compound, space group, method, remark, result
Al4Au3PtSr2, P-4m2, DFT-r2SCAN, -, Sr 4d contribution to N(E_F) in states per eV per Sr atom 0.58; Pt 5d contribution to N(E_F) in states per eV per Pt atom 0.28; Au 5d contribution to N(E_F) in states per eV per Au atom 0.094; Al 3p contribution to N(E_F) in states per eV per Al atom 0.55
Y6SiAs2Te3, C2/m, r2SCAN+rVV10, -, Y 4d contribution to N(E_F) in states per eV per Y atom 0.56; Si 3p contribution to N(E_F) in states per eV per Si atom 0.094; As 4s contribution to N(E_F) in states per eV per As atom 0.003; As 4p contribution to N(E_F) in states per eV per As atom 0.061; Te 5s contribution to N(E_F) in states per eV per Te atom 0.003; Te 5p contribution to N(E_F) in states per eV per Te atom 0.078
Sn2CuNi4Y, R-3m, DFT-r2SCAN, "metallic, and in good metals electrons carry most of the heat", "B/G 3.14; compressional wave velocity 4.54 km/s; transverse elastic wave velocity v_t 2.14 km/s; average acoustic velocity 2.41 km/s; Debye temperature 288 K; κ_ph,min 0.79 W/m-K"
Sn2CuLa8, C2/m, DFT-r2SCAN, -, modulus of elasticity in shear 12.6 GPa; Young's modulus 33.7 GPa; Poisson's ratio σ 0.34; density 6.61 g/cm^3; hydrostatic bulk modulus 31.2 GPa; universal anisotropy index (5G_V/G_R + K_V/K_R − 6) 3.5
C13H13ClCuN2O3, P-1, r2SCAN+rVV10, -, average volume per atom 10 Å3/atom
Zn4Au2Zr3, C2/m, DFT-r2SCAN, -, Zr 4d orbital occupancy per atom 3.5; mean energy of the filled zirconium 4d states measured from the Fermi level -2.11 eV; Au 5d orbital occupancy per atom 9.6; mean energy of the filled gold 5d states measured from the Fermi level -5.30 eV; Zn 3d orbital occupancy per atom 9.9; mean energy of the filled zinc 3d states measured from the Fermi level -7.49 eV
InZnRbI4, P21/m, r2SCAN+rVV10, -, mean atoms-in-molecules (AIM) charge on Rb 0.83 e; mean atoms-in-molecules (AIM) charge on Zn 0.79 e; mean atoms-in-molecules (AIM) charge on In 0.69 e; mean atoms-in-molecules (AIM) charge on I -0.58 e
InPd2Lu2, P4/mbm, DFT-r2SCAN, -, Bader volume averaged over Lu sites 14.9 Å3; Bader volume averaged over Pd sites 23.9 Å3; Bader volume averaged over In sites 26.2 Å3
LiNb3O8, Cmcm, DFT-r2SCAN, -, Nb 4d orbital occupancy per atom 2.5; Nb 4d-band center vs. VBM (occupied states) -3.21 eV; O 2p orbital occupancy per atom 4.8; O 2p-band center vs. VBM (occupied states) -2.00 eV
Sr3Pd20P6, Fm-3m, DFT-r2SCAN, -, free-carrier plasma energy without interband screening 2.71 eV; lowest plasmon energy 15.77 eV; −ε_1/ε_2 at 633 nm 0.20; total solar absorptance of an opaque surface 44 %; daylight transmittance of a 10 nm film 35 %; absorptive part ε_2 of the interband dielectric function averaged from 800 to 2500 nm 37
WV6Si, Pm-3, DFT-r2SCAN, -, computed energy band gap 0.0 eV
Zr2Hf3Sc, P-62m, DFT-r2SCAN, -, width of the hyperbolic frequency range 0.00 eV; absorptive part ε_2 of the interband dielectric function averaged from 800 to 2500 nm 39